Computed values

| Crystal | Case | Method | Remark | Initial-state oxygen 1s core-electron binding energy minus its mean value in the film without defects [eV] | Initial-state chemical shift of the O 1s XPS binding energy from the same atom's defect-free value [eV] |
|---|---|---|---|---|---|
| InGaZnO4 (amorphous) | O atom (bonded to 1 In, 1 Ga and 1 Zn; 2.83 Å from the defect) at interstitial H (charge +1; as a hydroxyl; nearest metals Ga at 2.3 Å, Ga at 2.4 Å, Zn at 2.6 Å, Zn at 2.6 Å and Ga at 2.9 Å) | r2SCAN | not checked against measurements; a learned potential made the glass; without the cell's charged background, about 0.2 eV higher per unit of positive charge; with the core hole its sign may differ | -0.33 | 0.10 |